{"compound": "4H-SiC", "system": "point defect H_i, 4H polytype, charge -1, C3v symmetry", "method": "DFT (r2SCAN)", "mean distance from H to 4 Si neighbours (for the defect's H, 96-site cell, one k-point) [Å]": 1.809, "net spin moment [μB]": 0}